Nb2W2C3 (C2/m); r2SCAN; cell volume per atom 12 Å³ per atom
Hf₂Ta₂WRu (Pmm2, No. 25), 2 + 2 superlattice; r2SCAN; cell volume per atom 18 Å³ per atom
V₂Ru₃Ge₂ (R3m, No. 160); PBEsol; cell volume per atom 14 Å³ per atom
PbSnTeSe (Pm, No. 6), 1 + 1 superlattice; MS-B86bl; cell volume per atom 32 Å³ per atom